Formula, Space group, System, Theory, Remark, Result
CaFe2Si2, I4/mmm, -, DFT (LDA), -, D(E) averaged from about 0.2 eV below to about 0.2 eV above E_F 0.920 states/eV per atom; spin polarisation in the vicinity of the Fermi level -54.71 %; maximum atom-resolved spin moment 1.424 μB
orthorhombic InGaS₂Se, #36, "two-dimensional crystal, 2 layers thick", HSEsol, -, electron affinity (EA) 4.43 eV
Sb2S3, P21/m, "sheet, 2 layers", DFT (LDA), -, conduction-band effective mass 0.22 m_0
tetragonal CoNi₃Cu₄, #115, "Mn_Co, on 1 of 4 sublattice sites", PET-OMat-S (machine-learned potential), -, substitution energy E_sub -0.60 eV
monoclinic Hf₃Ni₂Si₄, #12, -, DFT-HSE06, -, D(E) averaged from about 0.4 eV below to about 0.4 eV above E_F 0.263 states/eV per atom
monoclinic MgCd₅Zn₆S₉Se₃, #8, near configuration, SCAN+rVV10, -, theoretical largest energy gap near the Fermi level 1.022 eV; theoretical HOMO-LUMO gap 1.022 eV
Nb2Ga3Al3, P-4m2, "Zr substituting for Nb, 1 in 8", BEEF-vdW, doubtful, substitution energy E_sub -0.35 eV
monoclinic Ca₂Pd₂Ge, #15, "(010) surface plane, 11.2 Å thick film", DFT-r2SCAN, -, WF 3.36 eV
Co2ZrSi2, I4/mmm, "Cu substituting for Si, 1 in 10", r2SCAN+rVV10, -, D(E) averaged from about 0.4 eV below to about 0.4 eV above E_F 0.523 states/eV per atom
Ti4Co3Pd, R-3m, "neutral Co-on-Pd antisite, 32-atom cell, from the pure elements", vdW-DF-cx, doubtful: it includes the strain energy of another functional's geometry, E_f 0.25 eV
monoclinic VInF₃, #12, "(110) surface plane, 11.1 Å thick film", vdW-DF, -, net magnetic moment μ 0.51 μB/atom
monoclinic TaSn₂S₃Se₃, #8, -, MS2, "doubtful: the average over energy may be far from the value at the Fermi level itself, and can even change the other way", D(E) averaged from about 0.4 eV below to about 0.4 eV above E_F 0.262 states/eV per atom